When CrAsS in Pca2_1, orthorhombic is calculated with DFT-r2SCAN, the Cr local moment is 2.85 μ_B, the As local moment is -0.11 μ_B and the S local moment is -0.06 μ_B.